ωB97M-V//ωB97X-D3(BJ) gives the gas-phase dissociative electron attachment e⁻ + PtI2 → PtI + I⁻ (remark: not checked against measurements; unsure, as CCSD(T) disagrees) a thermochemical threshold energy at 0 K of -0.77 eV.

CCSD(T)//ωB97X-D3(BJ) predicts that dissociative electron attachment to gas-phase VOF₃ yielding VF₃⁻ + O (remark: not checked against measurements; a large triples correction) has a thermochemical threshold energy at 0 K of 4.25 eV.

ωB97M-V//ωB97X-D3(BJ) predicts that the gas-phase dissociative ionization e⁻ + BOCl2 → BOCl + Cl⁺ + 2 e⁻ (remark: not checked against measurements) has a thermochemical threshold energy at 0 K of 14.09 eV.

ωB97M-V//ωB97X-D3(BJ) predicts that the gas-phase dissociative ionization e⁻ + Sn(nBu)Cl2 → Sn(nBu)Cl + Cl⁺ + 2 e⁻ (remark: not checked against measurements) has a thermochemical threshold energy at 0 K of 15.54 eV.

ωB97M-V//ωB97X-D3(BJ) gives dissociative electron attachment to gas-phase Mg(SiH₃)Cl producing MgCl⁻ and SiH₃ (remark: not checked against measurements) a thermochemical threshold energy at 0 K of 1.00 eV.

r2SCAN-D4//ωB97X-D3(BJ) predicts that dissociative electron attachment to gas-phase RhF₂(NH₂) producing RhF₂⁻ and NH₂ (remark: not checked against measurements; a ground state's spin is unsure) has a thermochemical threshold energy at 0 K of -0.36 eV.

B2GP-PLYP-D3(BJ)//ωB97X-D3(BJ) predicts that the gas-phase ion-pair formation e⁻ + Et2S → CH3CH2S⁻ + C2H5⁺ + e⁻ (parent molecule: diethyl sulfide) (remark: not checked against measurements) has a thermochemical threshold energy at 0 K of 9.22 eV.

PBE0-D3(BJ)//ωB97X-D3(BJ) gives the gas-phase ion-pair formation e⁻ + TiF4(thf) → TiF4⁻ + THF⁺ + e⁻ (thf: tetrahydrofuran) (remark: not checked against measurements) a thermochemical threshold energy at 0 K of 8.15 eV.

ωB97M-V//ωB97X-D3(BJ) predicts that dissociative electron attachment to gas-phase W(O)H yielding WH⁻ + O (remark: not checked against measurements) has a thermochemical threshold energy at 0 K of 6.12 eV.

B2GP-PLYP-D3(BJ)//ωB97X-D3(BJ) gives the gas-phase ion-pair formation e⁻ + PhNHMe → C7H8N⁺ (SMILES C[N]c1ccccc1) + H⁻ + e⁻ (parent molecule: N-methylaniline) (remark: not checked against measurements) a thermochemical threshold energy at 0 K of 10.77 eV.

CCSD(T)//ωB97X-D3(BJ) predicts that the electron-induced loss of a singly charged fluorine cation from gas-phase OsOF₃ leaving neutral OsOF₂ and 2 free electrons (remark: not checked against measurements; some of this molecule's thresholds have a large triples correction) has a thermochemical threshold energy at 0 K of 20.83 eV.

r2SCAN-D4//ωB97X-D3(BJ) predicts that the gas-phase reaction e + Co(CO)(NO)(PH₃) → PH₃⁺ + Co(CO)(NO) + 2e (remark: not checked against measurements) has a thermochemical threshold energy at 0 K of 11.11 eV.

r2SCAN-D4//ωB97X-D3(BJ) predicts that the gas-phase dissociative ionization e⁻ + n-C3F7 → CF3CF2CF + F⁺ + 2 e⁻ (parent molecule: heptafluoropropyl radical) (remark: not checked against measurements) has a thermochemical threshold energy at 0 K of 22.68 eV.

ωB97M-V//ωB97X-D3(BJ) predicts that the gas-phase dissociative electron attachment e⁻ + PhSH → C6H5S⁻ (SMILES [S]c1ccccc1) + H (parent molecule: benzenethiol) (remark: not checked against measurements) has a thermochemical threshold energy at 0 K of 1.09 eV.

ωB97M-V//ωB97X-D3(BJ) predicts that electron-impact ion-pair formation of S⁺ and Cl⁻ from gas-phase SCl (remark: not checked against measurements) has a thermochemical threshold energy at 0 K of 9.81 eV.

ωB97M-V//ωB97X-D3(BJ) gives the gas-phase dissociative electron attachment e⁻ + SnMeF3 → SnF3⁻ + CH3 (remark: not checked against measurements) a thermochemical threshold energy at 0 K of -1.09 eV.

ωB97M-V//ωB97X-D3(BJ) gives the gas-phase dissociative electron attachment e⁻ + Hacac → CH3CCHC(O)CH3⁻ + OH (parent molecule: acetylacetone (enol)) (remark: not checked against measurements) a thermochemical threshold energy at 0 K of 3.68 eV.

B2GP-PLYP-D3(BJ)//ωB97X-D3(BJ) gives the gas-phase dissociative electron attachment e⁻ + SnMe3(dmae) → SnMe3 + dmae⁻ (dmae: 2-dimethylaminoethoxo) (remark: not checked against measurements) a thermochemical threshold energy at 0 K of 1.91 eV.

ωB97M-V//ωB97X-D3(BJ) predicts that the gas-phase dissociative electron attachment e⁻ + InH(OMe) → InH⁻ + OCH3 (remark: not checked against measurements) has a thermochemical threshold energy at 0 K of 1.50 eV.

r2SCAN-D4//ωB97X-D3(BJ) gives the gas-phase dissociative ionization e⁻ + Mo(NtBu)Cl2 → Mo(NtBu)Cl⁺ + Cl + 2 e⁻ (remark: not checked against measurements) a thermochemical threshold energy at 0 K of 11.55 eV.

CCSD(T)//ωB97X-D3(BJ) predicts that the gas-phase dissociative electron attachment e⁻ + Sn(iPr) → Sn + iPr⁻ (remark: not checked against measurements; an atom's spin-orbit lowering may be too small) has a thermochemical threshold energy at 0 K of 2.11 eV.

ωB97M-V//ωB97X-D3(BJ) predicts that dissociative electron attachment to gas-phase TaCl₄I yielding TaCl₄⁻ + I (remark: not checked against measurements; includes a large, rough spin-orbit shift; a ground state's spin is unsure) has a thermochemical threshold energy at 0 K of 0.00 eV.

r2SCAN-D4//ωB97X-D3(BJ) predicts that the gas-phase dissociative ionization e⁻ + BCl3(NMe3) → BCl2(NMe3) + Cl⁺ + 2 e⁻ (remark: not checked against measurements) has a thermochemical threshold energy at 0 K of 17.78 eV.

PBE0-D3(BJ)//ωB97X-D3(BJ) gives the gas-phase dissociative ionization e⁻ + Ru(allyl)I(CO)3 → RuI(CO)3⁺ + allyl + 2 e⁻ (remark: not checked against measurements) a thermochemical threshold energy at 0 K of 10.31 eV.